First-principles data

Q: What does transition-state theory on rev-vdW-DF2//r2SCAN+rVV10 give for the reaction N-H* + MgCp2 → N-Mg(C5H5)* + CpH (first ligand exchange) on α-cristobalite SiO2(101) surface with 4.9 NH2/nm² (computational cell spanning 1.63 nm^2) (remark: r2SCAN+rVV10 missed its lab check on barriers; the surface is metastable, as it has a lower form)?
A: The log10 of the first-order rate constant in s⁻¹ for barrier crossing from the adsorbed state at 100 °C is 3.7, the log10 of the first-order rate constant in s⁻¹ for barrier crossing from the adsorbed state at 200 °C is 5.7, the log10 of the first-order rate constant in s⁻¹ for barrier crossing from the adsorbed state at 300 °C is 6.9 and the log10 of the first-order rate constant in s⁻¹ for barrier crossing from the adsorbed state at 400 °C is 7.8.